DFT results

LuY3O6 in C2, V_O, 4c lattice site at (0.14, 0.38, 0.26) in reduced coordinates / r2SCAN with HSE06 band edges / full width at half maximum of the emission band at 300 K for hole capture at charge +1 0.58 eV
GeSi2O6 in C2/c, Al on Si's site / r2SCAN with HSE06 band edges (remark: further charges may be stable) / spectral width of the emission at T = 300 K (e⁻ capture, initial q = 0) 0.79 eV
CsTmZnSe3 in Cmcm, Mg_Tm / r2SCAN+rVV10 with HSE06 band edges (remark: further charges may be stable) / spectral width of the emission at T = 300 K (e⁻ capture, initial q = 0) 0.52 eV
ZnPtF6 in R-3, V_F / r2SCAN with HSE06 band edges / spectral width of the emission at T = 300 K (e⁻ capture, initial q = +1) 0.65 eV
BeZnSn2As4 in I-4, Cr_Sn, 2d site at (0, 0.5, 0.75) / r2SCAN with HSE06 band edges / spectral width of the emission at T = 300 K (e⁻ capture, initial q = 0) 0.23 eV
Ga2TeS4 in I4/m, F_S / r2SCAN+rVV10 with HSE06 band edges (remark: further charges may be stable) / full width at half maximum of the emission band at 300 K for hole capture at charge 0 0.54 eV
MoO3-II, V_O, 2e Wyckoff site, (x, y, z) = (0.6, 0.25, 0.18) / r2SCAN+rVV10 with HSE06 band edges (remark: further charges may be stable) / full width at half maximum of the emission band at 300 K for hole capture at charge +1 0.60 eV
Sr3Ge2B6O16 in P-1, Al_Ge / r2SCAN with HSE06 band edges (remark: further charges may be stable) / spectral width of the emission at T = 300 K (e⁻ capture, initial q = 0) 0.87 eV
MgGa2SiN4 in I-42m, Li_Mg / r2SCAN with HSE06 band edges (remark: further charges may be stable) / spectral width of the emission at T = 300 K (e⁻ capture, initial q = 0) 0.58 eV
Ag2SnGeS4 in Pmn21, Sn on Ge's site / r2SCAN with HSE06 band edges / full width at half maximum of the emission band at 300 K for hole capture at charge -2 0.46 eV
SrB2S4 in P2_1/c, V_B, 4e Wyckoff site, (x, y, z) = (0.47, 0.58, 0.57) / r2SCAN with HSE06 band edges (remark: further charges may be stable) / spectral width of the emission at T = 300 K (e⁻ capture, initial q = -2) 0.51 eV
Zr(PO4)F in C2/c, Cl_O, 8f lattice site located at 0.16, 0.01, 0.41 / r2SCAN with HSE06 band edges / full width at half maximum of the emission band at 300 K for hole capture at charge -1 0.88 eV
Ba4B2ON4 in Cmce, N_O / r2SCAN with HSE06 band edges / spectral width of the emission at T = 300 K (e⁻ capture, initial q = 0) 0.47 eV
Cs2Ba3Cu2Sb2S10 in C2/m, As_S, Wyckoff 8j, x = 0.06, y = 0.14, z = 0.74 / r2SCAN+rVV10 with HSE06 band edges (remark: further charges may be stable) / full width at half maximum of the emission band at 300 K for hole capture at charge -1 0.35 eV
PtSi3P2 in P1, V_Pt, 1a (0, 0, 0) / r2SCAN with HSE06 band edges / full width at half maximum of the emission band at 300 K for hole capture at charge -1 0.26 eV
BaZnF4 in Cmc2_1, O_F, 4a (0, 0.47, 0.36) / r2SCAN with HSE06 band edges / spectral width of the emission at T = 300 K (e⁻ capture, initial q = 0) 0.75 eV
epsilon-Bi2O3 in Pccn, C_O, 8e Wyckoff site, (x, y, z) = (0.13, 0.06, 0.83) / r2SCAN with HSE06 band edges (remark: further charges may be stable) / full width at half maximum of the emission band at 300 K for hole capture at charge -2 0.47 eV
wolframite InNbO4, H_i / DD-RSH-CAM (remark: further charges may be stable) / full width at half maximum of the emission band at 300 K for hole capture at charge 0 0.74 eV
Sr2ZnWO6 in P21/c, Al on Zn's site / r2SCAN with HSE06 band edges (remark: further charges may be stable; The perfect crystal gains by a distortion that a defect or a carrier set off in another calculation, so it is probably unstable at 0 K, and these numbers are for the undistorted form) / full width at half maximum of the emission band at 300 K for hole capture at charge 0 0.66 eV
BaGaF5 in P2_12_12_1, Zn_Ga / r2SCAN with HSE06 band edges (remark: further charges may be stable; Its formation energy is below zero at every Fermi level, so either the crystal takes up this defect in bulk, or a competing phase that would limit it isn't listed) / spectral width of the emission at T = 300 K (e⁻ capture, initial q = 0) 0.82 eV
La2O2Te in I4/mmm, Zr on La's site / r2SCAN with HSE06 band edges / full width at half maximum of the emission band at 300 K for hole capture at charge 0 0.41 eV
HgZn2Se3 in Cc, Se_i / r2SCAN+rVV10 with HSE06 band edges / spectral width of the emission at T = 300 K (e⁻ capture, initial q = +1) 0.28 eV
beta-Si3N4, Zn_Si / DD-RSH-CAM (remark: further charges may be stable) / spectral width of the emission at T = 300 K (e⁻ capture, initial q = -1) 0.73 eV
C7H7LiO4 in P2_1/c, N_O, 4e Wyckoff site, (x, y, z) = (0.24, 0.05, 0.25) / r2SCAN+rVV10 with HSE06 band edges / full width at half maximum of the emission band at 300 K for hole capture at charge -1 0.67 eV
alumotantite (AlTaO4), Ta_Al / r2SCAN with HSE06 band edges / full width at half maximum of the emission band at 300 K for hole capture at charge +1 0.72 eV
Mg3MoN4 in Pmn21, interstitial N / r2SCAN with HSE06 band edges (remark: further charges may be stable) / spectral width of the emission at T = 300 K (e⁻ capture, initial q = +1) 0.72 eV
KNaLaNbO5 in P4/nmm, V_K / r2SCAN with HSE06 band edges (remark: further charges may be stable) / spectral width of the emission at T = 300 K (e⁻ capture, initial q = 0) 0.78 eV
monoclinic ZrO2, Ti_i / r2SCAN with HSE06 band edges / spectral width of the emission at T = 300 K (e⁻ capture, initial q = +4) 0.66 eV
KCuS in Pnma, Zn_Cu / r2SCAN+rVV10 with HSE06 band edges / full width at half maximum of the emission band at 300 K for hole capture at charge 0 0.47 eV
PdSe2O5 in C2/c, no. 15, erbium substitutional on palladium / r2SCAN+rVV10 with HSE06 band edges (remark: further charges may be stable) / full width at half maximum of the emission band at 300 K for hole capture at charge 0 0.49 eV
ZnSeO3 in Pnma, Cl_O, 8d site (0.19, 0.08, 0.37) / r2SCAN with HSE06 band edges / full width at half maximum of the emission band at 300 K for hole capture at charge 0 0.65 eV
La2ZnPtO6 in P2_1/c, V_O, 4e Wyckoff site, (x, y, z) = (0.35, 0.21, 0.05) / r2SCAN with HSE06 band edges (remark: further charges may be stable) / spectral width of the emission at T = 300 K (e⁻ capture, initial q = +1) 0.51 eV